Y2Sb [P4/nmm, no. 129], (100) slab, thickness t = 11.0 Å
functional: PET-MAD-S 1.6 (machine-learned potential)
surface energy per unit area: 1.0 J/m2